Computed values

1. α-cristobalite SiO2(101) surface with 4.9 single silanol groups per nm², band of the rock of CH2 bonded to C and N (mixed with the rock of CH3 bonded to C; 2 modes per cell) at the reacting site after the step O-H* + SiMe3(NEt2) → O-SiMe2(NEt2)* + CH4, simulation cell of 1.6 nm²: rev-vdW-DF2 (remark: such values missed their lab check in r2SCAN+rVV10; the product may have lower forms) ω_harm (intensity-weighted mean) 778 cm⁻¹
2. hexagonal gallium mononitride, B_Ga-Be_Ga associate, charge 0, Cs symmetry, local vibrational mode: the 4th highest of 11: DFT (r2SCAN) (remark: may lie within the host's longitudinal optical band) harmonic vibrational frequency 757 cm⁻¹, harmonic vibrational frequency with the defect's ¹¹B replaced by ¹⁰B 771 cm⁻¹
3. cubic boron monoarsenide (space group No. 216), As_B-C_As associate, charge -1, C3v symmetry, local vibrational mode: the highest of 4, 2-fold degenerate: DFT (r2SCAN) (remark: the cell may be too small; may depend on the cell's size and k-points) harmonic vibrational frequency 845 cm⁻¹, harmonic wavenumber ν̃ with the defect's carbon-12 atom replaced by carbon-13 826 cm⁻¹
4. germanium (001) (clean, 2x1 reconstruction), band of the Ge-B stretch of BH2 bonded to two Ge (mixed with the skeletal bend at GeH bonded to B and two Ge; the higher in wavenumber of 2 such; one mode per cell) at the reacting site after the step BH3(g) → BH2* + H* (at the two atoms of one dimer (bare Ge and bare Ge)), simulation cell of 2.6 nm²: DFT (PBEsol) (remark: other bonds also changed, which the equation doesn't show; the product may have lower forms) harmonic frequency 571 cm⁻¹
5. bare Si(111)-2×2 with adatoms, band of the wag of AsH2 bonded to Si (one mode per cell) at the reacting site after the step AsH3(g) → AsH2* + H* (at an adatom and the nearest rest atom (bare Si and bare Si)), simulation cell of 1.5 nm²: r2SCAN+rVV10 (remark: the product may have lower forms) harmonic frequency 565 cm⁻¹, ν̃_harm with H replaced by ²H 414 cm⁻¹
6. amorphous InGaZnO4 with 6.9 OH per nm², band of the bend of OH bonded to Ga and Si (the lower in wavenumber of 2 such; one mode per cell) at the reacting site after the step O-SiH2(NHtBu)* + H2O → O-SiH2(OH)* + tBuNH2 (earlier: SiH2(NHtBu)2 binds at O-H and loses NHtBu as tBuNH2), 1.2 nm² cell: r2SCAN+rVV10 (remark: such values missed their lab check in r2SCAN+rVV10; one small patch, and a learned potential made the glass; the product may have lower forms; less sure, as it couples to atoms that were held) harmonic frequency 421 cm⁻¹, ν̃_harm with H replaced by ²H 303 cm⁻¹
7. clean (0001) face of α-phase Al2O3, band of the Al-F stretch of F bonded to Al (one mode per cell) at the reacting site after the step MoF6 → MoF5* + F*, simulation cell of 1.4 nm²: r2SCAN+rVV10 (remark: such values missed their lab check in r2SCAN+rVV10; the product may have lower forms) harmonic frequency 832 cm⁻¹
8. H-terminated diamond(111) (one H per surface C atom), band of the C-H stretch of CH bonded to three C (the higher in wavenumber of 2 such; 3 modes per cell) at the reacting site after the step C-H* + Hf(NMe2)4 → C-Hf(NMe2)3* + HNMe2, simulation cell of 0.9 nm²: DFT (PBEsol) (remark: the product may have lower forms) ω_harm (intensity-weighted mean) 2906 cm⁻¹
9. adsorbate-free (-111) face of monoclinic-phase HfO2, band of the umbrella of CH3 bonded to N (mixed with the antisymmetric deformation of CH3 bonded to Si; 4 modes per cell) at the reacting site after the step SiMe2(NMe2)2 → SiMe2(NMe2)* + NMe2*, simulation cell of 1.3 nm²: rev-vdW-DF2 (remark: such values missed their lab check in r2SCAN+rVV10; the product may have lower forms) ω_harm (intensity-weighted mean) 1393 cm⁻¹
10. Ru(0001), with a quarter layer of O in hcp hollows (2×2), band of the antisymmetric C-H stretch of CH3 bonded to Al and Ru (one mode per cell) at the reacting site after the step AlMe3 → AlMe2* + Me*, 1.0 nm² cell: DFT (PBEsol) (remark: such values missed their lab check in r2SCAN+rVV10; the product may have lower forms) harmonic frequency 3006 cm⁻¹
11. 4H-carborundum (space group No. 186), B_Si-Mg_Si associate, 4H polytype, charge -2, C1 symmetry, local vibrational mode: the 3rd highest of 3, mostly of atoms other than the defect's B, in a phonon gap: RPBE at r2SCAN's lattice (remark: its lab check passed, but had no case like this) harmonic vibrational frequency 651 cm⁻¹
12. A-lanthanum sesquioxide, Al_La-V_O associate, charge -1, at a 4-fold site of O, C1 but nearly Cs symmetry, local vibrational mode: the highest of 2: PBEsol at r2SCAN's lattice (remark: its lab check passed, but had no case like this) harmonic vibrational frequency 553 cm⁻¹
13. wurtzite zinc monoxide, N_O-S_O associate, charge -1, C1 symmetry, local vibrational mode: the 2nd highest of 4: RPBE at r2SCAN's lattice (remark: its lab check passed, but had no case like this) harmonic vibrational frequency 636 cm⁻¹
14. cubic Y2O3 (space group Ia-3), Al on Y's site next to N on O's site, charge +3, C1 symmetry, local vibrational mode: the 3rd highest of 6: PBEsol at r2SCAN's lattice (remark: its lab check passed, but had no case like this) harmonic vibrational frequency 683 cm⁻¹
15. (110) face of zinc-blende ZnS covered with one H2S per outermost zinc atom, with one in three molecules dissociated into SH and H, band of the symmetric S-H stretch of hydrogen-bonded SH2 bonded to Zn (one mode per cell) at the reacting site after the step S-H* + MoO2Cl2 → S-MoO2Cl* + HCl, simulation cell of 1.2 nm²: DFT (PBEsol) (remark: the product may have lower forms) harmonic frequency 2177 cm⁻¹
16. bare Ir(111), band of the Si-H stretch of SiH bonded to Cl and two Ir (one mode per cell) at the reacting site before the step SiH2Cl* → SiH2* + Cl* (earlier: SiH2Cl2 dissociates at its bond to Cl), 1.0 nm² cell: r2SCAN+rVV10 (remark: such values missed their lab check in r2SCAN+rVV10; one H had left the Si atom beforehand, which the equation doesn't show) harmonic frequency 2221 cm⁻¹, Morse-estimated fundamental ν01 2141 cm⁻¹, ν̃_harm with H replaced by ²H 1599 cm⁻¹
17. pristine Mo(110) slab, band of the antisymmetric N-H stretch of NH2 bonded to two Mo (2 modes per cell) at the reacting site after the step N2H4 → NH2* + NH2* (N2H4 dissociates at its N-N bond), simulation cell of 1.1 nm²: r2SCAN+rVV10 (remark: such values missed their lab check in r2SCAN+rVV10; the product may have lower forms) ω_harm (intensity-weighted mean) 3490 cm⁻¹, Morse-estimated fundamental ν01 3321 cm⁻¹, ν̃_harm with H replaced by ²H 2571 cm⁻¹
18. monoclinic gallium sesquioxide, Si_Ga-Zn_Ga associate, charge 0, at a 4-fold site of Ga, C1 symmetry, local vibrational mode: the 3rd highest of 4, mainly a stretch of O-Si: HSE06 at r2SCAN's lattice (remark: its lab check passed, but had no case like this; may lie within the host's longitudinal optical band) harmonic vibrational frequency 865 cm⁻¹
19. zinc-blende GaAs (space group F-43m), Si on Ga's site next to a vacancy of As, charge 0, Cs symmetry, local vibrational mode: the 2nd highest of 3: PBEsol at r2SCAN's lattice harmonic vibrational frequency (64-site supercell, single k-point) 314 cm⁻¹
20. rutile SnO2 (space group P42/mnm), N on O's site next to Nb on Sn's site, charge 0, Cs symmetry, local vibrational mode: the only one, mainly a stretch of Nb-N: PBEsol at r2SCAN's lattice (remark: its lab check passed, but had no case like this) harmonic vibrational frequency 871 cm⁻¹
21. ZrSiO4 (space group I41/amd), P on Si's site next to a vacancy of Si, charge -3, Cs symmetry, local vibrational mode: the only one: DFT (r2SCAN) (remark: its lab check passed, but had no case like this; may lie within the host's longitudinal optical band) harmonic vibrational frequency 1138 cm⁻¹
22. romarchite (tin(II) oxide), N_O-H_i associate, charge 0, C1 but nearly Cs symmetry, local vibrational mode: the highest of 4, mainly a stretch of N-H: RPBE at r2SCAN's lattice harmonic vibrational frequency 3281 cm⁻¹
23. β-Si3N4(0001) with 6.0 NH2 and 6.0 NH per nm², band of the rock of NH2 bonded to Hf (one mode per cell) at the reacting site after the step N-Hf(NH2)(NEtMe)2* + NH3 → N-Hf(NH2)2(NEtMe)* + HNEtMe (earlier: Hf(NEtMe)4 binds at N-H and loses NEtMe as HNEtMe, then NH3 replaces the grafted group's NEtMe with NH2, releasing HNEtMe), 1.5 nm² cell: r2SCAN+rVV10 (remark: such values missed their lab check in r2SCAN+rVV10; the product may have lower forms; less sure, as it couples to atoms that were held) harmonic frequency 504 cm⁻¹, ν̃_harm with H replaced by ²H 392 cm⁻¹
24. otherwise clean Si0.25Ge0.75(001)-2×1, band of the bend of SiH bonded to two Ge and Si (the higher in wavenumber of 2 such; one mode per cell) at the reacting site before the step Cl* + H* → HCl(g) (at neighbouring atoms of two dimers in one row (Si-Cl and Si-H)), 2.5 nm² cell: DFT (PBEsol) harmonic frequency 576 cm⁻¹
25. zinc-blende indium monophosphide, Be_In-Se_P associate, charge 0, C3v symmetry, local vibrational mode: the 2nd highest of 4: DFT (r2SCAN) (remark: may lie within the host's longitudinal optical band) harmonic vibrational frequency 354 cm⁻¹, harmonic vibrational frequency (64-site supercell, single k-point) 355 cm⁻¹
26. zinc-blende cadmium(II) telluride (space group No. 216), P_Te-H_i associate, charge 0, C3v symmetry, local vibrational mode: the 2nd highest of 4, a bend or wag of H across its bond to P, 2-fold degenerate: DFT (r2SCAN) (remark: the structure may be metastable in r2SCAN) harmonic vibrational frequency 499 cm⁻¹, harmonic vibrational frequency (64-site supercell, single k-point) 499 cm⁻¹, wavenumber ν̃ in the harmonic approximation for ²H on the defect's H site 373 cm⁻¹
27. hexagonal germanium(IV) oxide, Al_Ge-Si_Ge associate, charge -1, C1 symmetry, local vibrational mode: the highest of 11, mainly a stretch of O-Si: RPBE at r2SCAN's lattice (remark: its lab check passed, but had no case like this) harmonic vibrational frequency 1052 cm⁻¹
28. zinc-blende ZnSe (space group F-43m), Li on Zn's site next to a vacancy of Se, charge -1, C3v symmetry, local vibrational mode: the only one, 2-fold degenerate: HSE06 at r2SCAN's lattice (remark: the structure may be metastable in r2SCAN) harmonic vibrational frequency (64-site supercell, single k-point) 374 cm⁻¹
29. zinc-blende AlAs (space group F-43m), C on As's site next to interstitial H, charge -2, C2v symmetry, local vibrational mode: the 2nd highest of 14: DFT (r2SCAN) harmonic vibrational frequency 1237 cm⁻¹, harmonic vibrational frequency (64-site supercell, single k-point) 1233 cm⁻¹, wavenumber ν̃ in the harmonic approximation for ²H on the defect's H site 895 cm⁻¹, harmonic wavenumber ν̃ with the defect's carbon-12 atom replaced by carbon-13 1235 cm⁻¹
30. α-calcium difluoride, H_i center, charge +1, D2h symmetry, local vibrational mode: the 2nd highest of 3, a bend or wag of H across its bonds to F and F: RPBE at r2SCAN's lattice harmonic vibrational frequency 1608 cm⁻¹